Simulation summary

clean TiN(100), MoCl5 adsorbed on a full inhibitor layer of pyrrole (bound by pyrrole → C4H4N* + ½ H2; 3.9 per nm²), in-plane cell area 1.78 nm²; rev-vdW-DF2//r2SCAN+rVV10 (remark: not checked against measurements); ΔE_ads for the molecularly adsorbed state (negative = stable) -1.61 eV
clean Mo(110) surface, triethylaluminium adsorbed on a full inhibitor layer of aniline (bound by aniline → C6H6N* + ½ H2; 2.6 per nm²), less one molecule per cell,, in-plane cell area 1.54 nm²; rev-vdW-DF2//r2SCAN+rVV10 (remark: not checked against measurements); ΔE_ads for the molecularly adsorbed state (negative = stable) -1.86 eV
amorphous SiO2 with 4.1 OH per nm², tricarbonyl(trimethylenemethane)ruthenium adsorbed on a full inhibitor layer of methanesulfonic acid (bound by MeSO3H + OH* → CH3SO3* + H2O; 3.4 per nm²), less one molecule per cell,, 1.45 nm² cell; r2SCAN+rVV10 (remark: not checked against measurements; one patch of a glass that a learned potential made; the slab has a lower form); ΔE_ads for the molecularly adsorbed state (negative = stable) -0.83 eV
noncrystalline Al2O3 having OH at an areal density of 7.2 per nm², plus the surface species produced by O-H* + Ru(PhEt)(Et-chd) → O-Ru(PhEt)(Et-chd·H)*, H2 adsorbed, in-plane cell area 1.11 nm²; HSE06-D3(BJ)//r2SCAN+rVV10 (remark: not checked against measurements; one patch of a glass that a learned potential made; the slab has a lower form); ΔE_ads for the molecularly adsorbed state (negative = stable) -0.13 eV
clean W(110) surface, bis(cyclopentadienyl)dimethylhafnium adsorbed on a full inhibitor layer of butanal (bound by butanal → C4H7O* + ½ H2; 4.0 per nm²), in-plane cell area 1.48 nm²; r2SCAN+rVV10 (remark: not checked against measurements); ΔE_ads for the molecularly adsorbed state (negative = stable) -0.52 eV
β-Si3N4(0001) with 6.0 OH and 6.0 NH per nm², carrying the product of O-H* + MoF6 → O-MoF5* + HF, H2 adsorbed, 1.50 nm² cell; HSE06-D3(BJ)//r2SCAN+rVV10 (remark: not checked against measurements; the slab has a lower form); ΔE_ads for the molecularly adsorbed state (negative = stable) -0.06 eV
amorphous HfO2 with 6.7 OH/nm², bis(ethylcyclopentadienyl)ruthenium adsorbed on a full inhibitor layer of butanethiol (bound by BuSH + OH* → C4H9S* + H2O; 3.3 per nm²), less one molecule per cell,, in-plane cell area 1.19 nm²; HSE06-D3(BJ)//r2SCAN+rVV10 (remark: not checked against measurements; one patch of a glass that a learned potential made); ΔE_ads for the molecularly adsorbed state (negative = stable) -1.14 eV
amorphous TiO2 with 4.1 OH per nm², MoOF4 adsorbed, 1.46 nm² cell; ωB97M-V//r2SCAN+rVV10 (remark: not checked against measurements; one patch of a glass that a learned potential made); ΔE_ads for the molecularly adsorbed state (negative = stable) -1.44 eV
clean Cu(111) surface, MoO2Br2 adsorbed, in-plane cell area 0.88 nm²; rev-vdW-DF2//r2SCAN+rVV10 (remark: this method missed its lab check on desorption); ΔE_ads for the molecularly adsorbed state (negative = stable) -1.10 eV
native-oxide model for ruthenium consisting of a disordered RuO2 layer on Ru(0001) with 3.8 OH per square nanometre, HfCl4 adsorbed on a full inhibitor layer of acetylacetone (enol) (bound by Hacac + OH* → C5H7O2* + H2O; 2.5 per nm²), less one molecule per cell,, in-plane cell area 1.57 nm²; r2SCAN+rVV10 (remark: not checked against measurements; one patch of a glass that a learned potential made); ΔE_ads for the molecularly adsorbed state (negative = stable) -2.19 eV
clean Ru(0001) surface, bis(cyclopentadienyl)ruthenium adsorbed on a full inhibitor layer of aniline (bound by aniline → C6H6N* + ½ H2; 1.9 per nm²), in-plane cell area 1.57 nm²; r2SCAN+rVV10 (remark: not checked against measurements); ΔE_ads for the molecularly adsorbed state (negative = stable) -0.93 eV
Cu2O(100) with bridging OH at an areal density of 5.6/nm², standing in for copper's native oxide, MoOF4 adsorbed, in-plane cell area 1.43 nm²; r2SCAN+rVV10 (remark: not checked against measurements; an electron probably moves on adsorption); ΔE_ads for the molecularly adsorbed state (negative = stable) -1.78 eV
clean Co(0001) surface, bis(ethylcyclopentadienyl)ruthenium adsorbed on a full inhibitor layer of aniline (bound by aniline → C6H6N* + ½ H2; 2.0 per nm²), less one molecule per cell,, in-plane cell area 1.47 nm²; rev-vdW-DF2//r2SCAN+rVV10 (remark: not checked against measurements); ΔE_ads for the molecularly adsorbed state (negative = stable) -0.87 eV
amorphous WO3 with an OH density of 4.1 nm⁻², as a model of native W oxide, tetrakis(dimethylamido)hafnium adsorbed on a full inhibitor layer of acetic acid (bound by AcOH + OH* → C2H3O2* + H2O; 3.4 per nm²), less one molecule per cell,, in-plane cell area 1.46 nm²; r2SCAN+rVV10 (remark: not checked against measurements; one patch of a glass that a learned potential made); ΔE_ads for the molecularly adsorbed state (negative = stable) -1.60 eV